Calculated properties

Compound; Symmetry; System; Method; Remark; Result
In-Ga-Zn oxide (amorphous, 1:3:2 metal atomic ratio); -; "In atom (bonded to 5 O; 3.59 Å from the defect) at interstitial H (charge -1; as a hydroxyl; nearest metals Ga at 2.4 Å, Zn at 2.4 Å, In at 2.7 Å, Ga at 3.0 Å and Ga at 3.0 Å)"; HSE06 on r2SCAN geometries; "such values missed their lab check, which had only other elements; a learned potential made the glass; metals trap two of the electrons, and in HSE06 such forms are almost never as stable as charge +1; the sign means little, as η is near 1"; nuclear quadrupole interaction constant C_Q(¹¹⁵In) -234 MHz
Dy/F co-substituted rutile TiO2 (1 Ti-site Dy and 1 O-site F per 16 f.u.); -; most stable ordering identified (Cm), optimized at zero stress; HSE06 on r2SCAN+rVV10 geometries; "not checked against measurements; the rutile cell can't hold a distortion that may lower it; 4f levels left out"; calculated band gap 3.5 eV
dissociation of adsorbed CH3CH2I into adsorbed C2H5 and I on PF3-precovered Mo(110) (3.6 PF3 per nm²); -; 1.12 nm² surface supercell; optB88-vdW//rev-vdW-DF2; not checked against measurements; surface reaction energy ΔE, each adsorbate in its own cell -1.90 eV
amorphous Ga-Zn oxide (Ga:Zn = 2:1); -; "O atom (bonded to 2 Ga and 1 Zn; 2.48 Å from the defect) at interstitial H (charge -1; as a hydroxyl; nearest metals Ga at 2.5 Å, Zn at 2.6 Å, Ga at 2.7 Å, Zn at 2.7 Å and Zn at 2.9 Å)"; HSE06 on r2SCAN geometries; "such values missed their lab check; a learned potential made the glass; metals trap two of the electrons; includes a lasting rearrangement of the glass"; ¹⁷O C_Q 4.27 MHz
reaction Ru(PhEt)(chd)* → Ru(cyclo[C(CHCH3)CHCHCHCHCH])(chd)* + H* on Ru(0001) precovered with 7.5 CO per nm²; -; 1.59 nm² cell, PhEt: ethylbenzene, chd: 1,3-cyclohexadiene; rev-vdW-DF2; the barrier may be too high, as the path starts above the reactants' lowest state; "C-H bond length in the transition state (breaking bond) 1.48 angstrom; absolute value of the transition-state imaginary frequency, frozen slab 732 cm^-1; q_Bader(ads) at the TS 0.33 e; ZPE correction to the forward barrier -0.16 eV"
γ-TiAl(110), Al termination, with Cl in a subsurface interstitial site; -; indices of the four-atom cell, 1.5 Cl atoms/nm², most stable site 2.15 to 5 Å deep; RPBE on rescaled rev-vdW-DF2 geometries; "the same calculation in rev-vdW-DF2 missed its lab check on pure metals; metastable, as a structure with a displaced host atom lies lower"; "solution energy E_sol of Cl relative to HCl(g) − ½ H2(g) (E_sol < 0 exothermic) 3.51 eV; energy referenced to chlorine adsorbed on the surface 4.56 eV"
Si-Si cleavage by HF2⁻(aq) in silicon modeled as the SiH3-SiH3 cluster; -; microsolvated with 1 extra H2O, 1 mol·L⁻¹ etchant, associative (via adduct); PBE0-D3(BJ)/SMD//B3LYP-D4; "this method missed its lab check; with so few waters the barrier may be far off"; "overall free-energy barrier ΔG‡ (25 °C, largest climb from the reactants or any earlier minimum) 99.2 kJ mol⁻¹; log₁₀(k_TST/s⁻¹) per bond (25 °C, [etchant] = 1 M) -4.6"
Si(100)-(2×1):Cl with one Cl per dimer atom; -; etch step (*Si)2(*SiCl)SiCl + Br2(g) → (*Si)2SiBrCl + *SiBrCl (Br2 breaking the Si-Si dimer bond), 1.18 nm² supercell; RPBE//r2SCAN+rVV10; "r2SCAN+rVV10 missed its lab check on barriers; a ligand bridges two atoms, which the equation doesn't show; a lower path may exist"; activation energy of the reverse reaction 0.51 eV
SiH2CH3 adsorbed on Si-terminated NiSi2(111) precovered with 9.5 Cl per nm²; -; 1.15 nm² surface supercell; rev-vdW-DF2; "the surface itself rearranges; the layer rearranges into a higher form than its reference, and a lower one may exist"; "q_Bader(ads) 0.29 e; work function change upon adsorption, ΔΦ -0.38 eV; upper end of the adsorbate's harmonic vibrational spectrum 3070 cm^-1"
reaction Rh(acac)(cod)(g) → Rh(s) + 11/2 C2H2(g) + 2 CO(g) + 4 H2(g); -; acac: acetylacetonate, cod: 1,5-cyclooctadiene; ωB97M(2) with measured sublimation enthalpies; the same calculation in ωB97M-V missed its lab check; ΔrH(298 K) 14.22 eV
Si2N2O; No. 36; Ge replacing Si, N↑ − N↓ equivalent to 1 μB at q = -1 and 0 μB at q = -2; HISS; "one charge is never the lowest (negative U); it has rearranged away from the named sites; the same atoms are lower as another defect; such values missed their lab check"; "reorganization energy in charge state -1, from the optimized geometry of charge state -2 2.37 eV; reorganization energy in charge state -2, from the optimized geometry of charge state -1 2.21 eV"
α-Al2O3; -; Os replacing Al, charge +3, spin 1, about C1 symmetry, nucleus: Al with 6 O at 1.78 to 2.17 Å, 2.92 Å from the atom with the most spin; PBEsol on HSE06 geometries; -; "²⁷Al quadrupolar coupling constant -4.57 MHz; net spin within the atom's Voronoi cell 0.006 electrons"
second transition structure in the aqueous cleavage of the Sc-O bond of Sc(OH)2(H2O)-OSc(OH)2(H2O) (a cluster model of Sc2O3) by H2O2 whose O-O bond stays intact; -; "3 further explicit waters, etchant at 1 mol/L, a path on which the metal first binds the new group; at this point: H transfer"; ωB97M-V/SMD//B3LYP-D4; -; "Wiberg bond index of the Sc–O bond to the leaving group 0.49; partial charge on the leaving oxygen from intrinsic atomic orbital analysis -0.82 e"
Ti2AlC; No. 194; Re replacing Ti; r2SCAN; not checked against measurements; solution energy of Re relative to bulk Re and bulk Ti 0.89 eV
Re; No. 194; unsupported Ø 0.56 nm nanowire with [10-10] axial orientation, made, 8 atoms/cell; r2SCAN; -; Fermi-level DOS per atom 1.12 states/(eV atom)
β-Si3N4(0001) with 6.0 NH2 and 6.0 NH per nm²; -; "loss peak (mostly the antisymmetric C-H stretch of CH3 bonded to N; the higher in wavenumber of 2 such) in the infrared difference spectrum (after less before, reacting groups only, field normal to the surface, 20 cm-1 line width) of the step N-Hf(NH2)(NMe2)2* + NH3 → N-Hf(NH2)2(NMe2)* + HNMe2 (earlier: Hf(NMe2)4 binds at N-H and loses NMe2 as HNMe2, then NH3 replaces the grafted group's NMe2 with NH2, releasing HNMe2), 1.5 nm² cell"; r2SCAN+rVV10; "such values missed their lab check in r2SCAN+rVV10; the product may have lower forms"; harmonic vibrational wavenumber ν̃ 2959 cm^-1
Pca2₁ HfO2 with La on 6.25% and V on 6.25% of the cation sites; -; unstressed, disorder represented by a single Hf28La2V2O64 quasirandom cell; r2SCAN+rVV10; -; "mean La charge state from Bader partitioning, positive for electron loss 2.15 e; mean Hf charge state from Bader partitioning, positive for electron loss 2.73 e; mean V charge state from Bader partitioning, positive for electron loss 2.35 e; mean O charge state from Bader partitioning, positive for electron loss -1.33 e"
ferroelectric orthorhombic HfO2; -; Ta replacing Hf, charge -1, spin 1, about C1 symmetry, nucleus: Hf with 7 O at 2.05 to 2.23 Å, 3.42 Å from the atom with the most spin, mean of 2 alike; r2SCAN on HSE06 geometries; the electron may be partly the host's own; net spin within the atom's Voronoi cell 0.015 electrons
the reaction Al(Me-amd)(C2H5)2* → Al(Me-amd)(C2H5)* + C2H5* on Al/Cu-terminated η2-CuAl(001) (axes b < c < a); -; Me-amd: N,N'-dimethylacetamidinate; RPBE//rev-vdW-DF2; no saddle was found on the path; "proposed-path barrier height above the adsorbed initial state 0.22 eV; peak energy of the proposed reaction pathway with respect to the gaseous reactant 0.28 eV"
the aqueous equilibrium [GeCl(H2O)2]⁺ + Cl⁻ ⇌ [GeCl2(H2O)] + H2O; -; -; r2SCAN-D4/SMD//B3LYP-D4 with no outer waters; "the same calculation in ωB97M-V/SMD missed its lab check; the method's mean absolute error on like measurements is 10.1 log units"; log₁₀ K_bind (25 °C) 13.4
A-La2O3; -; Zr–Y defect pair (Zr_La–Y_La), charge 0, spin 1/2, about Cs symmetry, nucleus: La with 7 O at 2.34 to 2.77 Å, 6.46 Å from the atom with the most spin, mean of 2 alike; r2SCAN on HSE06 geometries; "this charge is never the stable one; the isotropic part lacks core polarization"; "isotropic part of the ¹³⁹La hyperfine tensor 15.4 MHz; lanthanum-139 axial hyperfine parameter b (with A∥ = a + 2b) -0.33 MHz"
SiH3* on Co/Si-terminated CoSi(100) precovered with 6.8 CH3/nm²; -; 1.17 nm² surface supercell; rev-vdW-DF2; -; "nearest surface Co distance from adsorbate Si 2.26 angstrom; shortest bond from adsorbate Si to surface Si 2.67 angstrom; nearest surface Co distance from adsorbate H 1.58 angstrom; longest Si-H bond length in the adsorbate 1.71 angstrom"
a free-standing (001) film of 6 cation layers cut from polar orthorhombic (Pca21) Hf0.5Zr0.5O2; -; polar axis c, Hf and Zr in alternate planes, 1×2 cell, with 2 × (OH⁻ added on the positive face and H⁺ added on the negative face), doped with 1 Sr for Hf and 1 O vacancy per 53 Å² cell, dopants in the outermost cation layer at the polarization's negative face; r2SCAN+rVV10; not checked against measurements; "mean change on doping in the bond vectors of cation layer 1, counted from the polarization's positive face 0.00 angstrom; mean change on doping in the bond vectors of cation layer 2, counted from the polarization's positive face 0.01 angstrom; mean change on doping in the bond vectors of cation layer 3, counted from the polarization's positive face 0.02 angstrom; mean change on doping in the bond vectors of cation layer 4, counted from the polarization's positive face 0.06 angstrom; mean change on doping in the bond vectors of cation layer 5, counted from the polarization's positive face 0.28 angstrom; mean change on doping in the bond vectors of cation layer 6, counted from the polarization's positive face 0.64 angstrom"
unsupported 6-cation-layer ZrO2 (111) slab cleaved from the monoclinic P21/c phase; -; bare, doped with 2 N for O and 1 O vacancy per 49 Å² cell, dopants in the second cation layer; LDA on r2SCAN+rVV10 geometries; "not checked against measurements; includes a lasting rearrangement of the host; includes a move of the O vacancy to the surface"; "N solution energy E_sol (NH3 as source, H2O as by-product) 2.804 eV per N; change in vacuum-level discontinuity on dopant incorporation (surface near the dopants minus remote surface) -0.62 eV"